Calculated properties

Formula, Space group, Case, Functional, Result
SrCu2O4, Fmmm, temperature: 300, r2SCAN, lattice thermal conductivity in its best direction at 300 K by the Boltzmann equation in r2SCAN 28.82 W/(m K); mean lattice thermal conductivity with one isotope of each element at 300 K by the Boltzmann equation in r2SCAN 13.29 W/(m K); share of the heat-carrying phonons' scattering that is by four-phonon collisions at 300 K by the Boltzmann equation in r2SCAN 9 %; free path beyond which half of the heat is carried at 300 K by the Boltzmann equation in r2SCAN 16.2 nm
Cu2P4Rb5Ta, P21/c, -, r2SCAN, lattice thermal conductivity in its best direction at 300 K by the Boltzmann equation in r2SCAN 0.59 W/(m K); free path beyond which half of the heat is carried at 300 K by the Boltzmann equation in r2SCAN 7.0 nm; mean lattice thermal conductivity with one isotope of each element at 300 K by the Boltzmann equation in r2SCAN 0.43 W/(m K); share of the heat-carrying phonons' scattering that is by four-phonon collisions at 300 K by the Boltzmann equation in r2SCAN 10 %
YZnAsO, P4/nmm, temperature: 300, r2SCAN, lattice thermal conductivity in its best direction at 300 K by the Boltzmann equation in r2SCAN 6.44 W/(m K); mean lattice thermal conductivity with one isotope of each element at 300 K by the Boltzmann equation in r2SCAN 5.26 W/(m K); share of the heat-carrying phonons' scattering that is by four-phonon collisions at 300 K by the Boltzmann equation in r2SCAN 8 %; free path beyond which half of the heat is carried at 300 K by the Boltzmann equation in r2SCAN 14.2 nm
CdHg2I2Te2, I212121, temperature: 300, r²SCAN+rVV10, "lattice thermal conductivity in its best direction at 300 K by the Boltzmann equation in r2SCAN 0.25 W/(m K); lattice thermal conductivity in its worst direction at 300 K by the Boltzmann equation in r2SCAN 0.19 W/(m K); ratio of the best direction's lattice thermal conductivity to the worst's at 300 K by the Boltzmann equation in r2SCAN 1.32; mean lattice thermal conductivity with one isotope of each element at 300 K by the Boltzmann equation in r2SCAN 0.22 W/(m K); mean width of the phonons, as a share of their frequency, in r2SCAN with dispersion forces at 300 K 6.4 %; share of the lattice thermal conductivity that is tunnelling between modes in r2SCAN with dispersion forces at 300 K 36 %"